* CaPbSe$_2$ [I4$_1$/amd, #141]: r2SCAN+rVV10 bulk modulus 54 GPa
* FeGeSi [Cmce, #64], (110) facet, spin polarisation off: r2SCAN work function 4.92 eV
* LaOS [Cmce, #64], (100) facet: r2SCAN (remark: may be polar) surface energy 1.78 J/m2
* LaAg4Cd7 [I41/a]: PBEsol bulk modulus 80 GPa
* schafarzikite-type ZnSb$_2$O$_4$: Meep, on r2SCAN+rVV10 with the gap of HSE06 wire-grid extinction ratio at 193 nm 29.9 dB, wire-grid transmittance at 193 nm 29 %
* ReOsGaAl$_2$Si [C2, #5]: HSEsol net moment 0.00 μB/atom
* BaPd2P2 [I4/mmm]: r2SCAN energy of formation -0.82 eV/atom
* Cs$_4$Al$_2$O$_4$(O$_2$) [C2/m, #12]: r2SCAN0 electronic permittivity 2.64, lowest optical vibration at Γ 43 cm⁻¹, highest vibration at Γ, with the longitudinal shift 937 cm⁻¹
* CsAcS$_2$ [R$\bar{3}$m, #166]: r2SCAN+rVV10 energy of formation -2.19 eV/atom
* Ca$_7$Si$_2$Bi$_2$ [R$\bar{3}$m, #166]: HSE06 calculated band gap 1.12 eV
* MgH$_2$ [P$\bar{3}$m1, #164]: r2SCAN+rVV10 bulk modulus 25 GPa; vs measured: MgH2 (PbO2 type): bulk modulus = 44 GPa
* CsIn$_5$(TeO$_3$)$_4$I$_4$Br$_4$ [P1, #1]: r2SCAN shear modulus 10 GPa, Young's modulus 24 GPa
* Mg$_4$GeS$_5$ [R$\bar{3}$m, #166]: r2SCAN bulk modulus 77 GPa
* CsI$_2$Cl$_5$ [P$\bar{1}$, #2], (1$\bar{1}$2) facet: r2SCAN+rVV10 surface energy 0.19 J/m2
* ordered W$_{0.5}$Mo$_{0.5}$SeS [P$\bar{6}$m2, #187]: rev-vdW-DF2 energy above competing phases 42 meV/atom
* Mg$_2$ZnAs$_2$ [Fdd2, #43], carriers: both: HSE06 least vertical distance from the holes' band to the next, near its edge, in HSE06 0.12 eV, greater of the two carriers' density-of-states masses in HSE06 0.34 mₑ
* BaBi$_2$ [Cmcm, #63]: r2SCAN+rVV10 volume 36.7 Å³/atom
* Sr2Al [C2/m]: r2SCAN energy of formation -0.15 eV/atom
* ordered Cs$_2$Te$_{1.5}$S$_{1.5}$ [P2$_1$/m, #11], (201) facet: r2SCAN+rVV10 surface energy 0.23 J/m2
* Sr2RuH6 [Fm-3m]: DD-RSH-CAM with spin-orbit coupling calculated excess of the least direct gap over the band gap by DD-RSH-CAM 0.08 eV
* Pt$_2$CrSe$_2$ [P2/c, #13]: r2SCAN+rVV10 net moment 0.00 μB/atom
* Li$_3$TaZn$_2$As$_4$ [I$\bar{4}$2m, #121]: HSEsol calculated band gap 0.75 eV
* ZrMoN$_2$ [Pnma, #62], (111) facet: r2SCAN surface energy 2.09 J/m2
* Ti5ON4 [R-3m]: r2SCAN shear modulus 168 GPa, Young's modulus 420 GPa